Simulation summary

At the LAK on r2SCAN geometries level, an O atom (bonded to 3 Ga; 3.73 Å from the defect) at interstitial H (charge -1; as a hydroxyl; nearest metals Ga at 2.5 Å, Ga at 2.5 Å, Ga at 2.6 Å, Ga at 3.0 Å and Ga at 3.1 Å) in a-GaZnO (Ga:Zn = 2:1) (remark: such values missed their lab check; a learned potential made the glass; metals trap two of the electrons; includes a lasting rearrangement of the glass) shows a C_Q (e²qQ/h) of ¹⁷O of 4.95 MHz.